DFT results

Pb4SSeTe2 (Pmm2, #25) was studied in PET-MAD-S 1.6 (machine-learned potential), where its softest optical mode frequency at q = 0 (negative if unstable) equals -85.02 cm⁻¹.
the Fe-Mn compound FeMn4 (I4/m, #87) (at 4 gigapascals) was studied in PBEsol, where its calculated Eg equals 0.00 eV.
Within r2SCAN, CsRbSn2Br6 (cesium rubidium tin bromide) (R32, #155) is found to have a V/N of 38.6 Å³ per atom.
Mg3CdO4 (magnesium cadmium oxide) (C2/m, #12) was studied in MACE-MPA-0 (machine-learned potential), where its formation energy per atom equals -2.36 eV/atom.
Within PBEsol, Ba3Sc2Cu2O5Se2 (I4/mmm, #139) is found to have a me* of 0.42 m_e.
Within r2SCAN, dipotassium diselenide (Immm, #71) is found to have a V/N of 37.0 Å³ per atom.
Within HSE06, SnGe2C (R3m, #160) (+1% (0001) biaxial strain) is found to have a D(E) averaged from about 0.2 eV below to about 0.2 eV above EF of 0.022 states/eV per atom.
PtPdNi2Si2 (platinum palladium nickel silicide) (P4mm, #99) (under uniaxial strain of -1.6% in the [001] direction) was studied in LDA, where its D(E) averaged from about 0.2 eV below to about 0.2 eV above EF equals 0.139 states/eV per atom, its strain energy per atom equals 2.702 meV atom⁻¹ and its applied uniaxial stress (σ > 0 for tension) equals -4.525 GPa.
Within revM06, BeCdZn2S4 (beryllium cadmium zinc sulfide) (R3m, #160) is found to have a calculated Eg of 4.40 eV.
Within r2SCAN, MgZnGeSeS3 (P1) is found to have a bulk modulus of 42 GPa.
Within HSE06, HfTeH2 (Pmn21, #31) is found to have a V/N of 13.7 Å³ per atom.
Within GFN1-xTB (tight binding), NbMoS3Se (P3m1, #156) (under uniaxial strain of +1.5% in the [11-20] direction) (remark: doubtful: it relaxed to a cell whose proportions differ from the given one's by over 8%; without LO-TO splitting) is found to have a top zone-centre optical mode of 363 cm⁻¹.
the Mo-Ga compound Mo2Ga (I4/mmm, #139) was studied in r2SCAN-L, where its V/N equals 15.4 Å³ per atom.
Sc2AlN3 (scandium aluminum nitride) (Immm, #71) (at 2.5 gigapascals) was studied in PBEsol, where its lattice parameter a equals 3.050 Å, its b equals 4.401 Å, its c-axis length equals 9.126 Å, its volumetric mass density equals 4.308 g/cm^3, its average distance from each atom to its closest neighbor equals 2.119 Å and its min. N–1NN distance equals 2.084 Å.
Te2Se (R3m, #160) (biaxially strained by +2.4% in the (0001) plane, cell otherwise fixed) was studied in HSE06+D3(BJ), where its calculated Eg equals 0.55 eV.
Within r2SCAN, MgZn2F6 (magnesium zinc fluoride) (P-31m, #162) is found to have a formation energy per atom of -2.97 eV/atom.
Within rVV10, Sn2PtSe6 (tin platinum selenide) (P-31m, #162) is found to have a formation energy per atom of -0.35 eV/atom.
Within PBE0, BeZnS2 (P-4m2) (+1.5% biaxial strain in the (001) plane) is found to have a calculated minimum direct energy gap of 4.894 eV.
TlMgAlCl6 (thallium magnesium aluminum chloride) (P312, #149) was studied in HSE06, where its formation energy per atom equals -1.66 eV/atom.
HfSi2GeS8 (Cmm2) was studied in PBEsol, where its V/N equals 18.8 Å³ per atom.
Within vdW-DF3-opt2, Sr2Ca4GeO8 (I4/mmm, #139) is found to have a V/N of 14.9 Å³ per atom.
Within PBEsol, the Y-Ir-Ag compound Y3IrAg2 (P-3m1, #164) (remark: without LO-TO splitting) is found to have a top zone-centre optical mode of 172 cm⁻¹.
Within PBEsol, the Mg-Co-In compound MgCo2In (Fm-3m, #225) is found to have a D(E) averaged from about 0.2 eV below to about 0.2 eV above EF of 0.945 states/eV per atom, an average Fermi velocity of 2.668 10⁵ m/s, a G_Hill of 77.17 GPa, a Hill-averaged Young's modulus of 194.5 GPa, a stiffness matrix element C11 of 198.9 GPa and a stiffness matrix element C12 of 103.5 GPa.
Within PBE0, LiAgGa2Se3Te (P1, #1) (lattice parameters set to LiAgAl2Se3Te values) is found to have a calculated Eg of 2.82 eV.